Calculated properties

a-SiO2 with a surface OH coverage of 4.1 per nm², reaction O-[C4H12NSi]* + HfCp(OMe)3 → O-Hf(C5H5)(OMe)2* + [C4H12NSi]OMe (HfCp(OMe)3 = (cyclopentadienyl)trimethoxohafnium) at a full inhibitor layer of bis(dimethylamino)dimethylsilane (bound by SiMe2(NMe2)2 + H* → SiC4H12N* + C2H7N; 2.1 per nm²), cell footprint 1.45 nm² by optB88-vdW//r²SCAN+rVV10 (remark: not checked against measurements; an unconfirmed saddle; one patch of a glass that a learned potential made; the slab has a lower form) => transition-state energy (relative to the separated reactants) 0.72 eV, activation barrier (from the adsorbed state) 1.76 eV